Computed values

| crystal | symmetry | functional | single-crystal elastic constant C33 [GPa] | single-crystal elastic constant C44 [GPa] | ν_H | speed of sound (longitudinal, polycrystalline) [km s⁻¹] | aggregate shear-wave velocity V_S [km s⁻¹] | θ_D from elastic constants [K] |
|---|---|---|---|---|---|---|---|---|
| Ta2Ag | P4/nmm | DFT-HSE06 | 227.5 | 70.60 | 0.331 | 4.231 | 2.128 | 272.4 |
| BaCaBiF | P4/nmm | DFT-PBEsol | 43.57 | 17.56 | 0.289 | 3.115 | 1.698 | 182.5 |
| BaAl2Cd2 | I4/mmm | DFT-HSE06 | 68.92 | 12.57 | 0.320 | 3.546 | 1.823 | 205.0 |
| Ba3CdN2O | P4/mmm | DFT-HSE06 | 147.5 | 24.80 | 0.284 | 4.145 | 2.277 | 265.3 |